{"compound": "Bi2MgF12", "space_group": "P-1", "method": "r2SCAN+rVV10", "single-crystal elastic constant C24 [GPa]": 3.0, "single-crystal elastic constant C25 [GPa]": -2.3, "single-crystal elastic constant C26 [GPa]": -0.9, "single-crystal elastic constant C34 [GPa]": 1.1, "single-crystal elastic constant C35 [GPa]": 1.4, "single-crystal elastic constant C36 [GPa]": -2.0}
{"compound": "Sc4Sb2TeSe", "space_group": "P2/m", "method": "r²SCAN", "single-crystal elastic constant C46 [GPa]": 18.3}
{"compound": "Sc3Pd4Zn", "space_group": "R-3m", "method": "r²SCAN", "single-crystal elastic constant C11 [GPa]": 175, "single-crystal elastic constant C12 [GPa]": 108, "single-crystal elastic constant C13 [GPa]": 94.2, "single-crystal elastic constant C33 [GPa]": 187, "single-crystal elastic constant C44 [GPa]": 12.2, "single-crystal elastic constant C14 [GPa]": -4.5}
{"compound": "Ca2Y3Pt2", "space_group": "C2/m", "method": "r²SCAN", "single-crystal elastic constant C11 [GPa]": 68.2, "single-crystal elastic constant C12 [GPa]": 33.9, "single-crystal elastic constant C13 [GPa]": 26.7, "single-crystal elastic constant C22 [GPa]": 86.4, "single-crystal elastic constant C23 [GPa]": 36.6, "single-crystal elastic constant C33 [GPa]": 85.2}
{"compound": "C6H8CdCl2N2", "space_group": "P21/m", "method": "r2SCAN+rVV10", "single-crystal elastic constant C46 [GPa]": 0.3}
{"compound": "Ba2Sc2Mg15", "space_group": "R-3m", "method": "r²SCAN", "single-crystal elastic constant C11 [GPa]": 63.0, "single-crystal elastic constant C12 [GPa]": 18.7, "single-crystal elastic constant C13 [GPa]": 17.9, "single-crystal elastic constant C33 [GPa]": 59.5, "single-crystal elastic constant C44 [GPa]": 21.0, "single-crystal elastic constant C14 [GPa]": -2.8}
{"compound": "Fe3Co5", "space_group": "P4/mmm", "method": "r²SCAN", "single-crystal elastic constant C11 [GPa]": 284, "single-crystal elastic constant C12 [GPa]": 162, "single-crystal elastic constant C13 [GPa]": 154, "single-crystal elastic constant C33 [GPa]": 282, "single-crystal elastic constant C44 [GPa]": 146, "single-crystal elastic constant C66 [GPa]": 146}
{"compound": "Ni4AlGe3", "space_group": "Cm", "method": "r²SCAN", "single-crystal elastic constant C11 [GPa]": 211, "single-crystal elastic constant C12 [GPa]": 110, "single-crystal elastic constant C13 [GPa]": 113, "single-crystal elastic constant C22 [GPa]": 260, "single-crystal elastic constant C23 [GPa]": 103, "single-crystal elastic constant C33 [GPa]": 295}
{"compound": "Ag2ScAlO4", "space_group": "P-3m1", "method": "r²SCAN", "single-crystal elastic constant C11 [GPa]": 239, "single-crystal elastic constant C12 [GPa]": 84.4, "single-crystal elastic constant C13 [GPa]": 79.8, "single-crystal elastic constant C33 [GPa]": 428, "single-crystal elastic constant C44 [GPa]": 13.2, "single-crystal elastic constant C14 [GPa]": -1.7}
{"compound": "Ba2PF", "space_group": "P3m1", "method": "r2SCAN+rVV10", "single-crystal elastic constant C11 [GPa]": 51.6, "single-crystal elastic constant C12 [GPa]": 18.9, "single-crystal elastic constant C13 [GPa]": 21.6, "single-crystal elastic constant C33 [GPa]": 46.9, "single-crystal elastic constant C44 [GPa]": 6.8, "single-crystal elastic constant C14 [GPa]": 2.5}
{"compound": "Zr2CoH5", "space_group": "P4/ncc", "method": "r²SCAN", "single-crystal elastic constant C11 [GPa]": 239, "single-crystal elastic constant C12 [GPa]": 87.8, "single-crystal elastic constant C13 [GPa]": 101, "single-crystal elastic constant C33 [GPa]": 239, "single-crystal elastic constant C44 [GPa]": 88.4, "single-crystal elastic constant C66 [GPa]": 66.9}
{"compound": "Ba3Mn2TaO9", "space_group": "C2/m", "method": "r2SCAN+U", "single-crystal elastic constant C46 [GPa]": -11.4}
{"compound": "UO2(O2)·4H2O", "space_group": "C2/c", "method": "r2SCAN+rVV10", "single-crystal elastic constant C11 [GPa]": 60.0, "single-crystal elastic constant C12 [GPa]": 20.0, "single-crystal elastic constant C13 [GPa]": 21.2, "single-crystal elastic constant C22 [GPa]": 29.9, "single-crystal elastic constant C23 [GPa]": 19.1, "single-crystal elastic constant C33 [GPa]": 80.2}
{"compound": "Cr3Ti(PO4)6", "space_group": "P1", "method": "r2SCAN+U", "single-crystal elastic constant C45 [GPa]": 1.3, "single-crystal elastic constant C46 [GPa]": -1.6, "single-crystal elastic constant C56 [GPa]": -5.1}
{"compound": "Sr6RhAg2", "space_group": "P21/c", "method": "r²SCAN", "single-crystal elastic constant C44 [GPa]": 9.8, "single-crystal elastic constant C55 [GPa]": 6.8, "single-crystal elastic constant C66 [GPa]": 10.7, "single-crystal elastic constant C15 [GPa]": -1.1, "single-crystal elastic constant C25 [GPa]": 1.2, "single-crystal elastic constant C35 [GPa]": -2.0}
{"compound": "SrSeS2", "space_group": "C2/c", "method": "r2SCAN+rVV10", "remark": "elastically unstable", "single-crystal elastic constant C46 [GPa]": -13.7}
{"compound": "Co7Ni5", "space_group": "Pmm2", "method": "r²SCAN", "single-crystal elastic constant C11 [GPa]": 388, "single-crystal elastic constant C12 [GPa]": 74.6, "single-crystal elastic constant C13 [GPa]": 194, "single-crystal elastic constant C22 [GPa]": 377, "single-crystal elastic constant C23 [GPa]": 189, "single-crystal elastic constant C33 [GPa]": 285}
{"compound": "C6H14CuN4O12", "space_group": "P-1", "method": "r2SCAN+rVV10", "single-crystal elastic constant C11 [GPa]": 56.0, "single-crystal elastic constant C12 [GPa]": 26.7, "single-crystal elastic constant C13 [GPa]": 24.0, "single-crystal elastic constant C22 [GPa]": 28.3, "single-crystal elastic constant C23 [GPa]": 20.2, "single-crystal elastic constant C33 [GPa]": 75.8}
{"compound": "Li5ReO6", "space_group": "C2/m", "method": "r²SCAN", "single-crystal elastic constant C46 [GPa]": -15.5}
{"compound": "Bi11Sb", "space_group": "Cm", "method": "r2SCAN+rVV10", "single-crystal elastic constant C46 [GPa]": 10.7}
{"compound": "Sr5Ca", "space_group": "Cmmm", "method": "r²SCAN", "single-crystal elastic constant C11 [GPa]": 15.4, "single-crystal elastic constant C12 [GPa]": 11.2, "single-crystal elastic constant C13 [GPa]": 10.5, "single-crystal elastic constant C22 [GPa]": 15.3, "single-crystal elastic constant C23 [GPa]": 10.6, "single-crystal elastic constant C33 [GPa]": 16.6}
{"compound": "Mg2Au2Sb", "space_group": "P4/mbm", "method": "r²SCAN", "single-crystal elastic constant C11 [GPa]": 108, "single-crystal elastic constant C12 [GPa]": 79.6, "single-crystal elastic constant C13 [GPa]": 67.8, "single-crystal elastic constant C33 [GPa]": 83.6, "single-crystal elastic constant C44 [GPa]": 32.4, "single-crystal elastic constant C66 [GPa]": 24.2}
{"compound": "NaPr2RuO6", "space_group": "P21/c", "method": "r²SCAN", "single-crystal elastic constant C44 [GPa]": 73.9, "single-crystal elastic constant C55 [GPa]": 57.5, "single-crystal elastic constant C66 [GPa]": 67.1, "single-crystal elastic constant C15 [GPa]": -2.7, "single-crystal elastic constant C25 [GPa]": -11.0, "single-crystal elastic constant C35 [GPa]": 12.7}
{"compound": "Cu8Zn3", "space_group": "C2/m", "method": "r²SCAN", "single-crystal elastic constant C44 [GPa]": 84.8, "single-crystal elastic constant C55 [GPa]": 43.2, "single-crystal elastic constant C66 [GPa]": 84.6, "single-crystal elastic constant C15 [GPa]": -30.4, "single-crystal elastic constant C25 [GPa]": 0.2, "single-crystal elastic constant C35 [GPa]": 29.2}